First-principles data

Al Σ5(210) STGB with H–Y co-segregation / our DFT code (PBE) / E_GB -0.335 J m-2 / grain boundary segregation energy -0.972 eV per solute / grain boundary expansion 1.11 Å
Σ5(310) Cu boundary containing Ta solute / our DFT code (PBE) / E_GB 0.028 J m-2 / grain boundary segregation energy -1.12 eV per solute / strengthening/embrittling energy (positive if embrittling) -0.906 eV per solute / E_seg (weakest-bound solute) -1.12 eV
Ru Σ7(21-30) GB + B + Zr / PBE / E_GB -0.142 J m-2 / work of separation 4.83 J m-2 / strengthening/embrittling energy (positive if embrittling) 0.052 eV per solute / E_seg (weakest-bound solute) -1.52 eV
Pt Σ5(310) with B / VASP (PBEsol) / E_GB 0.490 J m-2 / strengthening/embrittling energy (positive if embrittling) 0.070 eV per solute / E_seg (weakest-bound solute) -0.878 eV / grain boundary expansion 0.615 Å
Σ5(210) V boundary containing Hf solute / PBE / E_GB 0.587 J m-2 / grain boundary segregation energy -0.756 eV per solute / strengthening/embrittling energy (positive if embrittling) 0.240 eV per solute / E_seg (weakest-bound solute) -0.756 eV
V Σ5(310) STGB with B–C co-segregation / PBE / E_GB -1.16 J m-2 / grain boundary segregation energy -2.05 eV per solute / strengthening/embrittling energy (positive if embrittling) -1.31 eV per solute / E_seg (weakest-bound solute) -1.65 eV
Σ7(21-30) grain boundary of zirconium doped with two nickel atoms / PBE / E_GB -0.598 J m-2 / grain boundary segregation energy -1.61 eV per solute / E_seg (weakest-bound solute) -1.81 eV / grain boundary expansion 0.542 Å
Σ7(21-30) grain boundary of titanium doped with two rhenium atoms / PBE / E_GB -0.367 J m-2 / work of separation 3.75 J m-2 / grain boundary segregation energy -1.13 eV per solute / E_seg (weakest-bound solute) -1.29 eV
Co Σ5(310) STGB with B–W co-segregation / VASP (PBEsol) / E_GB -0.688 J m-2 / work of separation 5.97 J m-2 / grain boundary expansion 1.03 Å
W Σ5(310) with two B / PBE / E_GB -2.16 J m-2 / E_seg (weakest-bound solute) -4.31 eV / grain boundary expansion 0.463 Å
Σ7(21-30) grain boundary of titanium doped with two ruthenium atoms / PBE / E_GB -0.455 J m-2 / work of separation 3.64 J m-2 / grain boundary segregation energy -1.23 eV per solute / E_seg (weakest-bound solute) -1.43 eV
Ir Σ5(310) with B and H / PBE / E_GB -0.076 J m-2 / E_seg (weakest-bound solute) -0.741 eV / grain boundary expansion 0.632 Å
Σ7(21-30) grain boundary of titanium doped with two nickel atoms / PBE / E_GB -0.186 J m-2 / grain boundary segregation energy -0.924 eV per solute / E_seg (weakest-bound solute) -1.06 eV / grain boundary expansion 0.688 Å
Al Σ5(310) STGB with Ag–Mg co-segregation / our DFT code (PBE) / E_GB 0.014 J m-2 / work of separation 1.66 J m-2 / grain boundary segregation energy -0.381 eV per solute
Ag Σ5(210) STGB with B–Be co-segregation / PBE / E_GB -0.094 J m-2 / work of separation 1.46 J m-2 / E_seg (weakest-bound solute) -0.634 eV / grain boundary expansion 0.646 Å
Al Σ5(310) STGB with B–H co-segregation / PBE / E_GB -0.122 J m-2 / work of separation 0.909 J m-2 / E_seg (weakest-bound solute) -0.279 eV / grain boundary expansion 0.736 Å